DFT results

* SrBeGe [P6_3/mmc, hexagonal]: r²SCAN formation energy -0.45 eV per atom
* zinc blende gallium mononitride [F-43m, cubic], (110)-oriented surface: r²SCAN ionization energy 5.92 eV; vs lab value: GaN (P63mc): ionisation energy 7.5 eV (p-type; sum of electron affinity and band gap)
* C12As4N12IF31 [P1]: HSE06+D3 magnetic moment 0.00 μB per atom
* Zr2SeS3 [R-3m]: r²SCAN+rVV10 shear modulus 30 GPa, Young's modulus 74 GPa
* luzonite Cu3AsS4, (102)-oriented surface: r²SCAN+rVV10 work function 5.56 eV
* Zr24GeO47 [P1, triclinic]: r²SCAN calculated band gap 1.56 eV
* Tl2Te [Fm-3m]: PBEsol density 7.88 g/cm³, states at Fermi level 0.03 per eV per atom
* NbV3O10 [Pmn21], (011) surface: r²SCAN surface energy 0.42 J/m²